Computed values

L12 ScIr3 [Pm-3m]
functional: GGA-PBEsol
average DOS within approximately ±0.4 eV of the Fermi level: 0.923 states/eV per atom

Ag2Au9Sr3 [C2/m, monoclinic], gallium substitutional on gold (GaAu) (8-fold site), sublattice concentration 1/18
functional: SCAN+rVV10
average DOS within approximately ±0.4 eV of the Fermi level: 0.299 states/eV per atom

hcp Ag [P63/mmc], Mo substituting for Ag, 1 in 36
functional: r²SCAN
remark: doubtful
average DOS within approximately ±0.4 eV of the Fermi level: 0.293 states/eV per atom
net spin magnetization integrated over the cell: 3.405 μB
highest spin moment of any atom: 3.057 μB

W2Ta [I4/mmm, tetragonal]
functional: rev-vdW-DF2
average DOS within approximately ±0.4 eV of the Fermi level: 0.432 states/eV per atom

Hf3Ba3As5P [Cm, monoclinic]
functional: GGA-PBEsol
average DOS within approximately ±0.4 eV of the Fermi level: 0.219 states/eV per atom
modulus of rigidity (Hill average): 40.79 GPa
Young's modulus E in the Hill approximation: 102.8 GPa
maximum phonon frequency at Γ (simulation cell): 264.6 cm⁻¹
energy of mixing ΔE_mix (reference states: BaHfAs2 and BaHfP2, both in space group R-3m): 1.280 meV/atom
Poisson's ratio νH in the Hill approximation: 0.260

V2S [P4/nmm, tetragonal], neutral sulfur-on-vanadium antisite (S_V) (14-fold site), simulation box of 24 atoms
functional: HSE06+D3(BJ)
average DOS within approximately ±0.4 eV of the Fermi level: 0.487 states/eV per atom

Al2CaSi2 [P63/mmc, hexagonal], neutral calcium vacancy defect (VCa), simulation box of 30 atoms
functional: HSE
average DOS within approximately ±0.4 eV of the Fermi level: 0.205 states/eV per atom

Sn2Ag5Pd [P3m1, trigonal], lithium substitutional on silver (LiAg) (site 3 of 5), x_Li = 20%
functional: GGA-PBEsol
average DOS within approximately ±0.4 eV of the Fermi level: 0.328 states/eV per atom

ordered Zr0.5Ti0.5Si2 [Pmma, orthorhombic]
functional: LDA
average DOS within approximately ±0.4 eV of the Fermi level: 0.297 states/eV per atom

Al5W [P6322, hexagonal]
functional: vdW-DF-C09
average DOS within approximately ±0.4 eV of the Fermi level: 0.186 states/eV per atom

Cu4Pt5Mo [P4/mmm, tetragonal]
functional: GGA-PBEsol
average DOS within approximately ±0.4 eV of the Fermi level: 0.848 states/eV per atom

WV2CrN4 [P-6m2, hexagonal], sulfur substitutional on nitrogen (S_N) (next to 3 V and 3 W), sublattice concentration 1/16
functional: rMS-RPBEl
average DOS within approximately ±0.4 eV of the Fermi level: 0.539 states/eV per atom

rutile iridium oxide, copper substitutional on iridium (CuIr), sublattice concentration 1/16
functional: N12
average DOS within approximately ±0.4 eV of the Fermi level: 0.574 states/eV per atom
net spin magnetization integrated over the cell: 0.025 μB
highest spin moment of any atom: 0.009 μB

ordered NbWS2.5Se1.5 [P1, triclinic], tellurium substitutional on selenium (TeSe) (site 3 of 3), sublattice concentration 1/6
functional: vdW-DF
average DOS within approximately ±0.4 eV of the Fermi level: 0.391 states/eV per atom

platinum dibismuthide (PtBi2) [P-3m1, trigonal], neutral oxygen interstitial (O_i), simulation box of 27 atoms
functional: TM
average DOS within approximately ±0.4 eV of the Fermi level: 0.504 states/eV per atom

Pd5Ti3 [P4/mmm, tetragonal]
functional: TM
average DOS within approximately ±0.4 eV of the Fermi level: 0.759 states/eV per atom

Al3Au8La3 [P-1, triclinic], neutral gold vacancy defect (VAu) (site 4 of 4), simulation box of 28 atoms
functional: GGA-PBEsol
average DOS within approximately ±0.4 eV of the Fermi level: 0.545 states/eV per atom

CuAg6Pd5Sn4 [Fmm2]
functional: BLYP
average DOS within approximately ±0.4 eV of the Fermi level: 0.363 states/eV per atom

CaSc2Zr3N6 [P-1], neutral Zr vacancy (site 1 of 2), 36-atom cell
functional: r²SCAN
average DOS within approximately ±0.4 eV of the Fermi level: 0.122 states/eV per atom

Al4Co6MoTi [I4/mmm, tetragonal]
functional: r²SCAN
average DOS within approximately ±0.4 eV of the Fermi level: 0.593 states/eV per atom
energy of mixing ΔE_mix (reference states: MoCo3Al2 and TiCo3Al2, both in space group P4/mmm): 48.42 meV/atom

W5Ti2C3N4 [P3m1, trigonal]
functional: GGA-PBEsol
average DOS within approximately ±0.4 eV of the Fermi level: 0.374 states/eV per atom
modulus of rigidity (Hill average): 222.0 GPa
Young's modulus E in the Hill approximation: 550.8 GPa
c11: 649.9 GPa
c12: 213.0 GPa
c13: 167.8 GPa

PdPt2Ca3Sr [R3m, rhombohedral]
functional: r²SCAN
average DOS within approximately ±0.4 eV of the Fermi level: 0.302 states/eV per atom
modulus of rigidity (Hill average): 23.72 GPa
Young's modulus E in the Hill approximation: 61.71 GPa
energy of mixing ΔE_mix (reference states: Ca4Pt2Pd and Sr4Pt2Pd, both in space group R-3m): 4.080 meV/atom
Poisson's ratio νH in the Hill approximation: 0.301
polycrystalline longitudinal elastic wave velocity vl: 3.530 km/s

W7Ta [Pm-3, cubic], manganese substitutional on tungsten (MnW) (14-fold site), x_Mn = 3.57%
functional: GGA-PBEsol
average DOS within approximately ±0.4 eV of the Fermi level: 0.574 states/eV per atom

As2PS6 [P-31m]
functional: LDA
average DOS within approximately ±0.4 eV of the Fermi level: 0.294 states/eV per atom